Simulation summary

Calculations on As2FeAlO6 (space group R3m) with LDA yield a net spin moment of 0.50 μB/atom.
Calculations on Al7Cu3Co2Ru2 (space group P4mm, #99) (at 6 gigapascals) with GGA-PBE yield a DOS near E_F (about ±0.4 eV) of 0.384 states/eV per atom and a spin polarization P close to the Fermi level of 0.12 %.
With GGA-PBE, we obtain for Tl2MoKF6 (space group Fm-3m, #225) an effective mass of electrons of 0.53 m_e.
Calculations on InB3N4 (space group P-6m2, #187) with vdW-DF yield a computed band gap of 0.00 eV.
With rigid-ion Morse (force field), we obtain for Mg3Zn5O8 (space group Cm) (-2.25% biaxial strain in the (100) plane) an elastic strain energy of 6.816 meV/atom and a mean biaxial stress (tension positive) of -4.275 GPa.
Calculations on Hf2CSi (space group R-3m, #166) with GGA-PBEsol (remark: doubtful: the k-mesh, or the interpolation on it, may be too coarse) yield a DOS near E_F (about ±0.2 eV) of 0.358 states/eV per atom and a ⟨v_F⟩ of 5.809 10⁵ m/s.
With SevenNet-0 (machine-learned potential), we obtain for ordered NiGe0.25Si0.75 (space group Pmc21, #26) a frequency of the lowest Γ-point optical mode (negative values denote imaginary frequencies) of 67.74 cm⁻¹.
With r²SCAN, we obtain for a 2D sheet of TiHf2S6 a valence band maximum below the vacuum level of 6.41 eV.
Calculations on rhombohedral perovskite AlBiO3 ((0001) plane strained biaxially by -2.25%, remaining dimensions unchanged) with GGA-PBEsol yield a computed band gap of 2.74 eV.
Calculations on CdBe3S2Se2 (space group P3m1) with GGA-PBE yield a computed band gap of 2.25 eV.
With SevenNet-l3i5 (machine-learned potential), we obtain for MoCrN2 (space group P-3m1, #164) ((10-10) in-plane biaxial strain of -1%) an elastic strain energy of 3.056 meV/atom and a mean biaxial stress (tension positive) of -5.134 GPa.
With LDA, we obtain for ZrS2 (space group P42/nmc) a volume per atom of 19.6 Å³/atom.
Calculations on Nb3WO8 (space group C2/m) (-2.25% biaxial strain in the (001) plane) with PET-OMat-S (machine-learned potential) yield a volume per atom of 12.1 Å³/atom.
Calculations on SrZnAl2As (space group P3m1) with GGA-PBEsol yield a volume per atom of 22.8 Å³/atom.
With LDA, we obtain for GaInBN3 (space group Amm2) a computed smallest valence-to-conduction band gap at the same k-point of 0.483 eV.
With optB86b-vdW, we obtain for VScPSb (space group P63mc, #186) ([0001]–[11-20] shear strain: +3.38%) a computed band gap of 0.00 eV.
With GGA-PBE, we obtain for Fe3Cr3LiP4 (space group P-6m2, #187) a cell parameter a of 6.911 angstrom and a c lattice constant of 3.149 angstrom.
With LDA, we obtain for ordered ZrS1.5Te0.5 (space group Pmn21, #31) ((010) in-plane biaxial strain of -1%) (remark: doubtful) a DOS near E_F (about ±0.4 eV) of 0.408 states/eV per atom.
Calculations on Pb5Sn6Si (space group P1, #1) with GGA-PBE yield a DOS near E_F (about ±0.4 eV) of 0.238 states/eV per atom.
With PBE+D3(BJ), we obtain for PtW2VS8 (space group P3m1, #156) (at 1 gigapascals) a DOS near E_F (about ±0.4 eV) of 0.364 states/eV per atom, a spin polarization P close to the Fermi level of -4.58 % and a maximum atom-resolved spin moment of 0.189 μB.
Calculations on zincblende AlP ((110) plane strained biaxially by -3%, remaining dimensions unchanged) with GGA-PBE yield a frequency of the lowest Γ-point optical mode (negative values denote imaginary frequencies) of 456.4 cm⁻¹.
Calculations on CdS (space group P63mc, #186) (keeping the CdSe lattice) with HSE06@PBE yield a computed smallest valence-to-conduction band gap at the same k-point of 1.778 eV. As measured, unstrained CdS (P63mc) has a band gap of 2.4 eV (295 K).
With PET-MAD-S 1.6 (machine-learned potential), we obtain for trigonal NbLiO3 ((11-20) in-plane biaxial strain of +2.4%) an elastic strain energy of 8.412 meV/atom and a mean biaxial stress (tension positive) of 5.056 GPa.
With r2SCAN+rVV10, we obtain for ZrSSe (space group P3m1, #156) a volume per atom of 24.2 Å³/atom.